Simulation summary

With r2SCAN+rVV10, we obtain for the reaction [C5H7O2]* + Mo(cht)(CO)3 → [C5H7O2]Mo(cht)(CO)2* + CO (Mo(cht)(CO)3 = tricarbonyl(cycloheptatriene)molybdenum) at a full inhibitor layer of acetylacetone (enol) (bound by Hacac → C5H7O2* + ½ H2; 3.3 per nm²) on clean Mo(110) surface (slab cell with a surface area of 1.54 nm²) (remark: not checked against measurements) a reaction energy (from the separated reactants to the adsorbed products) of 1.55 eV and a reaction energy (from the separated reactants to the separated products) of 1.56 eV.

With PBEsol ΔSCF on r2SCAN+rVV10 geometries, we obtain for a surface Co atom (bonded to 7 Si, and to As of the adsorbate; 0.4 Å below the adsorbate-free surface's top heavy atom) beside intact adsorbed AsH3 on clean CoSi2(111) surface with Si–Co–Si trilayer termination (surface concentration Γ = 0.91 nm⁻²) (remark: its lab check passed, but had no case like this) a core-level Co 2p3/2 binding-energy shift (relative to the substrate's own line) of -0.08 eV.